RuCp2 adsorbed on bare C54-TiSi2(001), molecular adsorbate, areal density 0.64 nm⁻² / r2SCAN+rVV10 (remark: partly dissociated, with a bond stretched by over 18%; the thin slab distorts; the surface is metastable, as it has a lower form) / largest change in C-H bond length on adsorption 0.067 Å
AlMe2(OiPr) adsorbed on bare Ti(0001), coverage 0.84 per nm², intact / r2SCAN+rVV10 (remark: the slab's magnetism is unchecked; the slab's magnetism is probably much exaggerated; at best metastable, as a reacted form is lower in r2SCAN+rVV10) / largest change in C-H bond length on adsorption 0.106 Å
Mo(NtBu)2(NMe2)2 adsorbed on bare Ru(0001), coverage 0.63 per nm², intact / r2SCAN+rVV10 (remark: partly dissociated, with a bond stretched by over 18%) / largest change in C-H bond length on adsorption 0.040 Å
Hf(NEtMe)4 adsorbed on bare monoclinic HfO2(-111), molecular adsorbate, areal density 0.76 nm⁻² / r2SCAN+rVV10 / largest change in C-H bond length on adsorption 0.016 Å